Computed values

Compound  Symmetry  Case  Functional  Remark  Result
NiCuSe2S2  P2/m  (110) face, slab thickness = 11.6 Å  GGA-PBE  doubtful: it includes the strain energy of another functional's geometry  surface energy σ 0.09 J m-2
AlGa3N4  Cm  -  GGA-PBE  -  formation enthalpy -0.69 eV atom⁻¹
Hf2TiSnS8  Pm  -  HSE03  -  calculated band gap Eg 0.77 eV
NaH2OCl  Cmcm  -  GGA-PBE  -  cell volume per atom 14.6 Å3/atom
CaAg  Cmcm  neutral vacancy on the Ca sublattice, 24-atom supercell, Ca-rich conditions  SevenNet-0 (machine-learned potential)  -  energy of formation 1.64 eV
InS  -  sheet  GGA-PBEsol  -  EA 4.76 eV
Rh2Co7Ag3  P3m1  -  MACE-MPA-0 (machine-learned potential)  -  elastic tensor component C44 39.53 GPa; ν (Hill average) 0.332
RuNiGe4  R-3m  neutral vacancy on the Ni sublattice, 24-atom host supercell  vdW-DF-C09  -  average DOS within approximately ±0.4 eV of the Fermi level 0.443 states/eV per atom
Hf4NbC5  I4/mmm  -  PET-OMat-S (machine-learned potential)  -  lowest zone-center optical phonon frequency (negative if imaginary) 90.64 cm⁻¹
MoSSe  P63mc  sheet, 4 layers  PET-OMAD-S+D3(BJ) (machine-learned potential)  -  cleavage energy 0.95 J m-2
Sn2TeS2Se  Cm  two-dimensional crystal, 1L  PBE+D3(BJ)  -  average nearest-neighbor distance 2.666 Å; z_max − z_min of the atomic positions 3.470 Å; lattice parameter a 3.769 Å; lattice parameter b 6.597 Å
CuO  P63mc  substitutional B on the Cu site (site 3 of 3), substituted fraction x = 1/18  r²SCAN  -  average DOS within approximately ±0.4 eV of the Fermi level 0.563 states/eV per atom; spin polarization near the Fermi level -69.29 %; net μ_spin per cell 15.85 Bohr magnetons; largest single-site spin moment (m_max) 0.655 Bohr magnetons
rock-salt TaC  Fm-3m  -  LDA  doubtful  average DOS within approximately ±0.4 eV of the Fermi level 0.312 states/eV per atom
fluorite-type CoSi2  Fm-3m  neutral Co vacancy, 24-atom cell  r²SCAN  -  average DOS within approximately ±0.4 eV of the Fermi level 0.319 states/eV per atom
η-Hf3N2  R-3m  -  GGA-PBE  -  cell volume per atom 14.0 Å3/atom
Li2AgCu2Cl5  C2/m  -  GGA-PBEsol  -  cell volume per atom 20.6 Å3/atom